Calculated properties

PBEsol run on zinc-blende GaP [F-43m] finished: calculated direct band gap = 1.665 eV [observed: smallest direct gap 2.76 eV (E0 transition)]
PBEsol run on Ba2TiSnO6 [P4/mmm], +3% biaxial strain in the (001) plane, other dimensions held finished: strain energy = 26.10 meV/atom, half-trace of the in-plane stress tensor (compression negative) = 9.809 GPa